Simulation summary

Cu2HgGeS2Te2 (space group C2), +2% biaxial strain parallel to (010) / HISS / calculated band-gap energy 1.17 eV